r²SCAN with spin–orbit coupling run on K₃BaCu₇S₆ (C2/m), negative charge carriers (e⁻) (remark: The undoped crystal's own electrons and holes change the coefficient by 10 μV/K or more up to 10¹⁹ per cm³ at 600 K and up to 10²⁰ at 900 K, and the second set's often at heavier doping and lower temperature too. Those values hang on the gap, and on giving electrons and holes the same relaxation time. r2SCAN usually makes a gap too narrow. HSE06 gives these bands a gap of 1.12 eV) finished: S (300 K, doping 1e+18 cm⁻³) = -474 uV/K, S (300 K, doping 1e+19 cm⁻³) = -281 uV/K, S (300 K, doping 1e+20 cm⁻³) = -95 uV/K, S (300 K, doping 1e+21 cm⁻³) = -13 uV/K
r²SCAN with spin–orbit coupling run on HgTe (F-43m), holes (remark: The undoped crystal's own electrons and holes change the coefficient by 10 μV/K or more up to 10¹⁹ per cm³ at 300 K, up to 10¹⁹ at 600 K and up to 10²⁰ at 900 K, and the second set's often at heavier doping and lower temperature too. Those values, of which some even have their sign reversed, hang on the gap, and on giving electrons and holes the same relaxation time. r2SCAN can close a real gap. HSE06 gives these bands no gap) finished: S (300 K, doping 1e+18 cm⁻³) = -20 uV/K, S (300 K, doping 1e+19 cm⁻³) = 131 uV/K, S (300 K, doping 1e+20 cm⁻³) = 82 uV/K, S (300 K, doping 1e+21 cm⁻³) = 26 uV/K
HSE06 with spin–orbit coupling run on Cd4OF6 (P42/nmc), holes (remark: The holes are so heavy that they may hop rather than move in bands, which the calculation assumes) finished: S (300 K, doping 1e+18 cm⁻³) = 790 uV/K, S (300 K, doping 1e+19 cm⁻³) = 591 uV/K, S (300 K, doping 1e+20 cm⁻³) = 393 uV/K, S (300 K, doping 1e+21 cm⁻³) = 196 uV/K
r²SCAN with spin–orbit coupling run on Ag₂HgGeTe₂Se₂ (Fmm2), negative charge carriers (e⁻) (remark: The undoped crystal's own electrons and holes change the coefficient by 10 μV/K or more up to 10¹⁹ per cm³ at 300 K, up to 10¹⁹ at 600 K and up to 10²⁰ at 900 K, and the second set's often at heavier doping and lower temperature too. Those values hang on the overlap, and on giving electrons and holes the same relaxation time. r2SCAN can close a real gap. HSE06 gives these bands a gap of 0.20 eV) finished: S (300 K, doping 1e+18 cm⁻³) = -62 uV/K, S (300 K, doping 1e+19 cm⁻³) = -119 uV/K, S (300 K, doping 1e+20 cm⁻³) = -47 uV/K
HSE06 with spin–orbit coupling run on γ-manganese tetraphosphide, negative charge carriers (e⁻) finished: S (300 K, doping 1e+18 cm⁻³) = -674 uV/K, S (300 K, doping 1e+19 cm⁻³) = -476 uV/K, S (300 K, doping 1e+20 cm⁻³) = -280 uV/K, S (300 K, doping 1e+21 cm⁻³) = -98 uV/K
HSE06 with spin–orbit coupling run on Ti₃O₅(SeO₃) (P1), holes in the valence band finished: S (300 K, doping 1e+18 cm⁻³) = 694 uV/K, S (300 K, doping 1e+19 cm⁻³) = 496 uV/K, S (300 K, doping 1e+20 cm⁻³) = 300 uV/K, S (300 K, doping 1e+21 cm⁻³) = 118 uV/K
r²SCAN with spin–orbit coupling run on Mg₂Rh₅AlB₂ (P4/mbm), negative charge carriers (e⁻) (remark: The undoped crystal's own electrons and holes change the coefficient by 10 μV/K or more up to 10²¹ per cm³ at 300 K, up to 10²¹ at 600 K and up to 10²¹ at 900 K, and the second set's often at heavier doping and lower temperature too. Those values, of which some even have their sign reversed, hang on the overlap, and on giving electrons and holes the same relaxation time. r2SCAN can close a real gap) finished: S (300 K, doping 1e+18 cm⁻³) = 9 uV/K, S (300 K, doping 1e+19 cm⁻³) = 9 uV/K, S (300 K, doping 1e+20 cm⁻³) = 9 uV/K, S (300 K, doping 1e+21 cm⁻³) = 10 uV/K
HSE06 with spin–orbit coupling run on strontium dialuminate (Pmn2₁), negative charge carriers (e⁻) finished: S (300 K, doping 1e+18 cm⁻³) = -384 uV/K, S (300 K, doping 1e+19 cm⁻³) = -195 uV/K, S (300 K, doping 1e+20 cm⁻³) = -59 uV/K
r²SCAN with spin–orbit coupling run on CoGa₃ (P4₂/mnm), negative charge carriers (e⁻) (remark: The undoped crystal's own electrons and holes change the coefficient by 10 μV/K or more up to 10²¹ per cm³ at 300 K, up to 10²¹ at 600 K and up to 10²¹ at 900 K, and the second set's often at heavier doping and lower temperature too. Those values hang on the overlap, and on giving electrons and holes the same relaxation time) finished: S (300 K, doping 1e+18 cm⁻³) = -5 uV/K, S (300 K, doping 1e+19 cm⁻³) = -5 uV/K, S (300 K, doping 1e+20 cm⁻³) = -5 uV/K, S (300 K, doping 1e+21 cm⁻³) = -7 uV/K
r²SCAN with spin–orbit coupling run on Mg₂PtSi (P6₃/mmc), holes in the valence band (remark: The undoped crystal's own electrons and holes change the coefficient by 10 μV/K or more up to 10²¹ per cm³ at 300 K, up to 10²¹ at 600 K and up to 10²¹ at 900 K, and the second set's often at heavier doping and lower temperature too. Those values hang on the overlap, and on giving electrons and holes the same relaxation time. HSE06 gives these bands no gap) finished: S (300 K, doping 1e+18 cm⁻³) = 1 uV/K, S (300 K, doping 1e+19 cm⁻³) = 1 uV/K, S (300 K, doping 1e+20 cm⁻³) = 1 uV/K, S (300 K, doping 1e+21 cm⁻³) = 2 uV/K
r²SCAN with spin–orbit coupling run on Ag₂BeGeO₄ (I-4), holes in the valence band (remark: The undoped crystal's own electrons and holes change the coefficient by 10 μV/K or more up to 10¹⁹ per cm³ at 900 K, and the second set's often at heavier doping and lower temperature too. Those values, of which some even have their sign reversed, hang on the gap, and on giving electrons and holes the same relaxation time. r2SCAN usually makes a gap too narrow. HSE06 gives these bands a gap of 2.16 eV) finished: S (300 K, doping 1e+18 cm⁻³) = 786 uV/K, S (300 K, doping 1e+19 cm⁻³) = 587 uV/K, S (300 K, doping 1e+20 cm⁻³) = 389 uV/K, S (300 K, doping 1e+21 cm⁻³) = 194 uV/K
HSE06 with spin–orbit coupling run on Ba₂Ag₂HfSe₅ (C2/m), negative charge carriers (e⁻) finished: S (300 K, doping 1e+18 cm⁻³) = -440 uV/K, S (300 K, doping 1e+19 cm⁻³) = -248 uV/K, S (300 K, doping 1e+20 cm⁻³) = -97 uV/K, S (300 K, doping 1e+21 cm⁻³) = -17 uV/K
r²SCAN with spin–orbit coupling run on Tl₃TaS₄ (I-43m), negative charge carriers (e⁻) finished: S (300 K, doping 1e+18 cm⁻³) = -497 uV/K, S (300 K, doping 1e+19 cm⁻³) = -301 uV/K, S (300 K, doping 1e+20 cm⁻³) = -128 uV/K, S (300 K, doping 1e+21 cm⁻³) = -51 uV/K
HSE06 with spin–orbit coupling run on ordered MgSiAs₀.₅P₁.₅ (C2), holes in the valence band finished: S (300 K, doping 1e+18 cm⁻³) = 408 uV/K, S (300 K, doping 1e+19 cm⁻³) = 229 uV/K, S (300 K, doping 1e+20 cm⁻³) = 139 uV/K, S (300 K, doping 1e+21 cm⁻³) = 88 uV/K
r²SCAN with spin–orbit coupling run on B1 lead telluride, holes in the valence band (remark: The undoped crystal's own electrons and holes change the coefficient by 10 μV/K or more up to 10¹⁸ per cm³ at 300 K, up to 10¹⁹ at 600 K and up to 10²⁰ at 900 K, and the second set's often at heavier doping and lower temperature too. Those values hang on the gap, and on giving electrons and holes the same relaxation time. r2SCAN usually makes a gap too narrow. HSE06 gives these bands a gap of 0.19 eV) finished: S (300 K, doping 1e+18 cm⁻³) = 241 uV/K, S (300 K, doping 1e+19 cm⁻³) = 149 uV/K, S (300 K, doping 1e+20 cm⁻³) = 143 uV/K, S (300 K, doping 1e+21 cm⁻³) = 51 uV/K
r²SCAN with spin–orbit coupling run on ZnAl₂Se₂S₂ (C2), holes in the valence band finished: S (300 K, doping 1e+18 cm⁻³) = 632 uV/K, S (300 K, doping 1e+19 cm⁻³) = 435 uV/K, S (300 K, doping 1e+20 cm⁻³) = 248 uV/K, S (300 K, doping 1e+21 cm⁻³) = 87 uV/K
r²SCAN with spin–orbit coupling run on ordered BeSiAs₀.₅P₁.₅ (C2), holes in the valence band finished: S (300 K, doping 1e+18 cm⁻³) = 509 uV/K, S (300 K, doping 1e+19 cm⁻³) = 317 uV/K, S (300 K, doping 1e+20 cm⁻³) = 152 uV/K, S (300 K, doping 1e+21 cm⁻³) = 47 uV/K
r²SCAN with spin–orbit coupling run on Te₃SeO₈ (P-1), holes in the valence band finished: S (300 K, doping 1e+18 cm⁻³) = 670 uV/K, S (300 K, doping 1e+19 cm⁻³) = 472 uV/K, S (300 K, doping 1e+20 cm⁻³) = 275 uV/K, S (300 K, doping 1e+21 cm⁻³) = 90 uV/K
HSE06 with spin–orbit coupling run on Cd3ZnO4 (P-43m), holes finished: S (300 K, doping 1e+18 cm⁻³) = 686 uV/K, S (300 K, doping 1e+19 cm⁻³) = 488 uV/K, S (300 K, doping 1e+20 cm⁻³) = 293 uV/K, S (300 K, doping 1e+21 cm⁻³) = 116 uV/K
r²SCAN with spin–orbit coupling run on Ba₂CaC₆O₆N₆ (R-3), negative charge carriers (e⁻) finished: S (300 K, doping 1e+18 cm⁻³) = -742 uV/K, S (300 K, doping 1e+19 cm⁻³) = -543 uV/K, S (300 K, doping 1e+20 cm⁻³) = -346 uV/K, S (300 K, doping 1e+21 cm⁻³) = -152 uV/K
HSE06 with spin–orbit coupling run on Cu₃NbSe₃S (R3m), negative charge carriers (e⁻) finished: S (300 K, doping 1e+18 cm⁻³) = -608 uV/K, S (300 K, doping 1e+19 cm⁻³) = -410 uV/K, S (300 K, doping 1e+20 cm⁻³) = -218 uV/K, S (300 K, doping 1e+21 cm⁻³) = -72 uV/K
HSE06 with spin–orbit coupling run on AgTaS₃ (Cmcm), negative charge carriers (e⁻) finished: S (300 K, doping 1e+18 cm⁻³) = -398 uV/K, S (300 K, doping 1e+19 cm⁻³) = -208 uV/K, S (300 K, doping 1e+20 cm⁻³) = -68 uV/K, S (300 K, doping 1e+21 cm⁻³) = -28 uV/K
r²SCAN with spin–orbit coupling run on Sr₅Sb₃F (I4/mcm), holes in the valence band (remark: The undoped crystal's own electrons and holes change the coefficient by 10 μV/K or more up to 10¹⁸ per cm³ at 900 K, and the second set's often at heavier doping and lower temperature too. Those values hang on the gap, and on giving electrons and holes the same relaxation time. r2SCAN usually makes a gap too narrow. HSE06 gives these bands a gap of 0.99 eV) finished: S (300 K, doping 1e+18 cm⁻³) = 376 uV/K, S (300 K, doping 1e+19 cm⁻³) = 191 uV/K, S (300 K, doping 1e+20 cm⁻³) = 70 uV/K, S (300 K, doping 1e+21 cm⁻³) = 26 uV/K
HSE06 run on TlDySe₂ (R-3m), holes in the valence band finished: S (300 K, doping 1e+18 cm⁻³) = 330 uV/K, S (300 K, doping 1e+19 cm⁻³) = 149 uV/K, S (300 K, doping 1e+20 cm⁻³) = 42 uV/K
r²SCAN with spin–orbit coupling run on Ba₃Hf₂O₇ (I4/mmm), negative charge carriers (e⁻) finished: S (300 K, doping 1e+18 cm⁻³) = -514 uV/K, S (300 K, doping 1e+19 cm⁻³) = -319 uV/K, S (300 K, doping 1e+20 cm⁻³) = -158 uV/K, S (300 K, doping 1e+21 cm⁻³) = -59 uV/K
HSE06 with spin–orbit coupling run on InSn₂Br₅ (I4/mcm), holes in the valence band finished: S (300 K, doping 1e+18 cm⁻³) = 657 uV/K, S (300 K, doping 1e+19 cm⁻³) = 458 uV/K, S (300 K, doping 1e+20 cm⁻³) = 260 uV/K, S (300 K, doping 1e+21 cm⁻³) = 72 uV/K
HSE06 with spin–orbit coupling run on Na₂ZrSe₃ (C2/m), holes in the valence band finished: S (300 K, doping 1e+18 cm⁻³) = 458 uV/K, S (300 K, doping 1e+19 cm⁻³) = 266 uV/K, S (300 K, doping 1e+20 cm⁻³) = 115 uV/K, S (300 K, doping 1e+21 cm⁻³) = 46 uV/K
HSE06 with spin–orbit coupling run on In₂Ga₃As₃S₃ (Pmm2), negative charge carriers (e⁻) finished: S (300 K, doping 1e+18 cm⁻³) = -242 uV/K, S (300 K, doping 1e+19 cm⁻³) = -87 uV/K, S (300 K, doping 1e+20 cm⁻³) = -32 uV/K
r²SCAN with spin–orbit coupling run on MgZn3S4 (P-43m), holes finished: S (300 K, doping 1e+18 cm⁻³) = 607 uV/K, S (300 K, doping 1e+19 cm⁻³) = 410 uV/K, S (300 K, doping 1e+20 cm⁻³) = 225 uV/K, S (300 K, doping 1e+21 cm⁻³) = 79 uV/K
r²SCAN with spin–orbit coupling run on NdZnSbO (P4/nmm), holes in the valence band (remark: The undoped crystal's own electrons and holes change the coefficient by 10 μV/K or more up to 10¹⁸ per cm³ at 300 K, up to 10¹⁹ at 600 K and up to 10²⁰ at 900 K, and the second set's often at heavier doping and lower temperature too. Those values, of which some even have their sign reversed, hang on the gap, and on giving electrons and holes the same relaxation time. r2SCAN usually makes a gap too narrow. In the DFT code and without spin-orbit coupling, HSE06 gives these bands a gap of 0.83 eV) finished: S (300 K, doping 1e+18 cm⁻³) = 397 uV/K, S (300 K, doping 1e+19 cm⁻³) = 224 uV/K, S (300 K, doping 1e+20 cm⁻³) = 107 uV/K, S (300 K, doping 1e+21 cm⁻³) = 43 uV/K
HSE06 with spin–orbit coupling run on HfP₂S₆ (Fdd2), holes in the valence band finished: S (300 K, doping 1e+18 cm⁻³) = 675 uV/K, S (300 K, doping 1e+19 cm⁻³) = 477 uV/K, S (300 K, doping 1e+20 cm⁻³) = 280 uV/K, S (300 K, doping 1e+21 cm⁻³) = 90 uV/K
r²SCAN with spin–orbit coupling run on SrCd2P2 (P-3m1), holes finished: S (300 K, doping 1e+18 cm⁻³) = 466 uV/K, S (300 K, doping 1e+19 cm⁻³) = 278 uV/K, S (300 K, doping 1e+20 cm⁻³) = 129 uV/K, S (300 K, doping 1e+21 cm⁻³) = 37 uV/K